First-principles data

PET-OMAD-S (machine-learned potential) predicts that Sc4InGa3N8 in P2/m has a compression modulus of 160 GPa.
MACE-MPA-0+D3(BJ) (machine-learned potential) gives Y2TaNbO8 in C2 a compression modulus of 151 GPa.
SevenNet-0 (machine-learned potential) gives HfWN2 in P-6 a compression modulus of 251 GPa.
PBEsol gives ScCrFeCoO6 in R3 a compression modulus of 218 GPa.
PBE gives CuNiTe2 in P-3m1 a compression modulus of 86 GPa.
PBE gives Al6Sb5P in Cm a compression modulus of 54 GPa.
PBEsol gives Ge3Si3N8 in P31c a compression modulus of 201 GPa.
PBE gives Li4Zn3CdAs4 in P-43m a compression modulus of 53 GPa.
MACE-MPA-0 (machine-learned potential) predicts that BaSr2Ca3Hg4 in Pm has a compression modulus of 25 GPa.
MACE-MPA-0 (machine-learned potential) gives Ru3IrO8 in P2/m a compression modulus of 238 GPa.
PET-OMat-S+D3(BJ) (machine-learned potential) gives InAlSbAs in P3m1 a compression modulus of 53 GPa.
PET-OMAD-S (machine-learned potential) gives In2GaScAl2N6 in Cm a compression modulus of 162 GPa.
PBEsol gives HfTiAg in I4mm a compression modulus of 125 GPa.
MACE-MPA-0 (machine-learned potential) gives Ba2SrCaTi4O12 in I4/mmm a compression modulus of 174 GPa.
MACE-MPA-0 (machine-learned potential) predicts that GeSi2C2Sn in P3m1 has a compression modulus of 109 GPa.
PET-OMat-S+D3(BJ) (machine-learned potential) predicts that BiSbSeTe2 in R3m has a compression modulus of 44 GPa.
PET-OMat-S (machine-learned potential) predicts that Ni6CuIn3Au2 in Pmm2 has a compression modulus of 118 GPa.
MACE-MPA-0 (machine-learned potential) predicts that EuAg3Au2 in Cmmm has a compression modulus of 71 GPa.
MACE-MPA-0 (machine-learned potential) gives CdMg3Zn2O6 in P1 a compression modulus of 108 GPa.
MACE-MPA-0 (machine-learned potential) predicts that Ta3Nb2VAsP5 in Cm has a compression modulus of 201 GPa.
Stillinger-Weber (force field) predicts that Cd3Hg3S3Te2Se in P31m has a compression modulus of 52 GPa.
PET-MAD-S 1.6 (machine-learned potential) gives NbW2Mo2 in I4mm a compression modulus of 196 GPa.
RPBE gives Ca3Ag3As2P in P-62m a compression modulus of 56 GPa.
LDA predicts that HfZrN2 in P4/mmm has a compression modulus of 293 GPa.
PBEsol gives Sn2SiGeO8 in P1 a compression modulus of 21 GPa.
PET-OMAD-S (machine-learned potential) predicts that Ti3Ta2NbC6 in P2/m has a compression modulus of 260 GPa.
GFN1-xTB (tight binding) predicts that GeSi9 in R3m has a compression modulus of 83 GPa.
rigid-ion Morse (force field) gives normal spinel magnesium orthostannate a compression modulus of 148 GPa.
MACE-MPA-0 (machine-learned potential) predicts that Ta2NbCo8Al in C2/m has a compression modulus of 231 GPa.
PET-OMAD-S (machine-learned potential) gives NaLiSrGeS4 in I-4 a compression modulus of 39 GPa.
MACE-MPA-0+D3(BJ) (machine-learned potential) predicts that GaAl4PSb4 in R3m has a compression modulus of 64 GPa.
SevenNet-0 (machine-learned potential) predicts that Ga6P3As2Sb in P3m1 has a compression modulus of 61 GPa.